CrF2 (chromous fluoride) (I41/a)
functional: r2SCAN+U+rVV10
E_f: -2.64 eV per atom
experiment: CrF2 (monoclinic, P21/c): formation enthalpy = -775.3 kJ/mol, or -2.678 eV/atom (298 K)

lithium titanium sulfide (Li2TiS3) (C2/m)
functional: hybrid DFT (HSE06)
E_f: -1.50 eV per atom

barium indium plutonium oxide (Ba2InPuO6) (Fm-3m)
functional: DFT (r2SCAN)
E_f: -2.86 eV per atom

scandium chromium sulfide (ScCrS3) (R-3)
functional: DFT (r2SCAN)
E_f: -1.56 eV per atom

GdPd5In4 intermetallic (P4/m)
functional: DFT (r2SCAN)
E_f: -0.62 eV per atom

sodium platinum sulfide (Na2PtS2) (Cmc21)
functional: DFT-PBE
E_f: -0.88 eV per atom

lithium lead copper oxide (LiPbCuO4) (Imma)
functional: DFT (r2SCAN)
E_f: -1.06 eV per atom

KSiF5 (P42/mmc)
functional: DFT-PBE
E_f: -3.09 eV per atom

LaF3 (lanthanum(III) fluoride) (Pnma)
functional: DFT-PBE
E_f: -4.14 eV per atom
experiment: LaF3 (hexagonal, P-3c1): formation enthalpy = -1700 kJ/mol (298 K)

Li2TiN2 (Pmma)
functional: hybrid DFT (HSE06)
E_f: -1.16 eV per atom

NaCaBi intermetallic (Pnma)
functional: DFT (r2SCAN)
E_f: -0.81 eV per atom

Co2Ni3Zn5 intermetallic (C2221)
functional: DFT (r2SCAN)
E_f: -0.09 eV per atom

TlBiInF7 (Cm)
functional: r2SCAN+rVV10
E_f: -2.56 eV per atom

AcNi2Sn2 intermetallic (P21/m)
functional: DFT (r2SCAN)
E_f: -0.54 eV per atom

Rb2TiO3 (Cmcm)
functional: r2SCAN+rVV10
E_f: -2.68 eV per atom

RbCr3O8 (C2/m)
functional: DFT (r2SCAN)
E_f: -2.07 eV per atom

ordered In0.5Al0.5P (Pmc21)
functional: HSEsol
E_f: -0.51 eV per atom

calcium titanium oxide (CaTi2O5) (C2/m)
functional: DFT (r2SCAN)
E_f: -3.38 eV per atom

Zn2Li4GeSi (P-6m2)
functional: DFT (r2SCAN)
E_f: -0.35 eV per atom

yttrium bismuth selenide (Y3BiSe6) (Pm)
functional: r2SCAN+rVV10
E_f: -1.72 eV per atom

LuZrOsZn intermetallic (P4/nmm)
functional: DFT (r2SCAN)
E_f: -0.43 eV per atom

NaLiV2Cl6 (R3)
functional: r2SCAN+U
E_f: -1.78 eV per atom

barium copper iron sulfide (BaCuFeS3) (Ama2)
functional: DFT (r2SCAN)
E_f: -1.16 eV per atom

SeCl4SO3 (P21)
functional: r2SCAN+D4
E_f: -0.78 eV per atom

La2TiAl3 intermetallic (R-3m)
functional: DFT (r2SCAN)
E_f: -0.43 eV per atom

BaBiO2Br (Cmcm)
functional: hybrid DFT (HSE06)
E_f: -1.99 eV per atom

Ni2O3 (Pbcn)
functional: DFT-PBE
E_f: -0.73 eV per atom
experiment: Ni2O3 (phase not stated): formation enthalpy = -1.015 eV/atom

Bi2FeCrO6 (Pc)
functional: r2SCAN+U
E_f: -1.69 eV per atom

sodium silver mercury oxide (NaAgHgO2) (I4mm)
functional: r2SCAN+rVV10
E_f: -0.69 eV per atom

FeRbSBr2 (Immm)
functional: r2SCAN+rVV10
E_f: -1.14 eV per atom

Mn2Pd intermetallic (Pnma)
functional: DFT (r2SCAN)
E_f: -0.33 eV per atom

NiF2 (nickelous fluoride) (P-3m1)
functional: r2SCAN+U+rVV10
E_f: -2.19 eV per atom
experiment: NiF2 (P42/mnm): formation enthalpy = -651.5 kJ/mol (298 K)